formula & space group & system & method & remark & A_iso(¹³C) [MHz] & b(¹³C) (where A∥ = a + 2b) [MHz] & Voronoi spin population of the atom [electrons] \\
\hline
4H-SiC & P6₃mc & Cl–P complex (Cl_{C}–P_{C}), 4H polytype, charge -1, spin 1/2, on the hexagonal site of C and the quasi-cubic site of C, about C1 symmetry, nucleus: C with 4 Si at 1.83 to 1.89 Å, 1.83 Å from the atom with the most spin & PBEsol on HSE06 geometries & probably depends on the cell's size & 24.6 & 1.54 & 0.025 \\